DFT results

When the reaction CF3C2H4SH → C3H4F3S* + H* (by C-H scission) on bare (110) face of molybdenum (cell footprint 1.12 nm²) is calculated with optB88-vdW//r2SCAN+rVV10 (remark: r2SCAN+rVV10 missed its lab check on barriers), the activation barrier from the adsorbed state is 0.71 eV and the transition-state energy relative to the separated reactants is -0.98 eV.
When anatase TiO$_2$ co-doped with 1 Y and 1 Ta on Ti sites per 16 formula units (lowest-energy arrangement identified, zero stress, space group P1, ideal anatase setting with a ≤ b, monodomain, clamped (constant-strain) response at 0 K) is calculated with r2SCAN+rVV10 with PBEsol's Born charges and ε∞ (remark: this method missed its lab check; the cell is polar, so this may be a frozen ferroelectric's response), the directionally averaged static relative permittivity ε$_r$ is 46.9, the static dielectric constant ε$_0$ in the a direction is 54.1, the static ε$_r$ along b is 59.6 and the static dielectric constant along c is 27.1.
When the reaction N-AlEt2* + H → N-AlEt* + C2H6 (ligand's removal by a hydrogen atom; following N-H* + AlEt3 → N-AlEt2* + C2H6; the grafted Al is bonded to one N and one NH2 of the surface) on AlN(10$\bar{1}$0) with NH$_2$ on every surface Al and H on every surface N, one per atom (cell cross-section 0.93 nm² parallel to the surface) is calculated with rev-vdW-DF2//r2SCAN+rVV10 (remark: not checked against measurements), the adsorption energy of the reactant before it reacts (negative values mean binding) is -0.20 eV, the ΔE$_{rxn}$ from the separated reactants to the separated products is -1.53 eV, the energy of the adsorbed products relative to the separated reactants, before desorption is -1.75 eV and the product desorption energy is 0.22 eV.
When Si$_2$* -> 2 Si* on Al-terminated Al$_3$Ta(110) is calculated with r2SCAN+rVV10//rev-vdW-DF2 (remark: not checked against measurements), the reaction energy with each species adsorbed separately is 0.69 eV.